formula & symmetry & case & method & remark & E$_{form}$ [eV atom⁻¹] \\
\hline
RuIrGa2 & P4/mmm & - & PET-OMat-S (machine-learned potential) & - & -0.36 \\
VNbO$_4$ & P2$_1$/c, #14 & FM spin arrangement & GGA-PBE & - & -2.53 \\
IrWO$_5$ & Amm2, #38 & - & GGA-PBEsol & - & -1.44 \\
LiPb2O6I & Fm-3m & - & optB88-vdW & doubtful: it includes the strain energy of another functional's geometry & -1.03 \\
Lu3ScS4 & Pm-3m & - & LDA & doubtful: it includes the strain energy of another functional's geometry & -2.08 \\
NaScZr$_2$O$_6$ & Pmm2, #25 & - & SevenNet-l3i5 (machine-learned potential) & - & -2.94 \\
SrLa$_2$Ni$_2$O$_7$ & I4/mmm, #139 & - & PBE+U & - & -2.59 \\
Sb$_2$GaPAs$_2$ & Imm2, #44 & - & GGA-PBEsol & - & 0.16 \\
MoTi3Si4 & Pmmm & - & GGA-PBEsol & - & -0.51 \\
CdMg5S6 & Cmm2 & - & rev-vdW-DF2 & - & -1.11 \\
Si$_3$Ge$_5$ & Pmm2, #25 & - & PET-OMat-S (machine-learned potential) & - & 0.02 \\
NaAgGa$_8$ & C2/m, #12 & - & rVV10 & doubtful: it includes the strain energy of another functional's geometry & 0.00 \\